Calculated properties

| Formula | Space group | Method | Lowest Γ-point phonon frequency excluding acoustic modes (imaginary reported as negative) [cm⁻¹] |
|---|---|---|---|
| AgCa2In | P4/mmm, #123 | PET-MAD-S 1.6 (machine-learned potential) | 76.74 |
| CuInZr | P63mc, #186 | WC | 106.6 |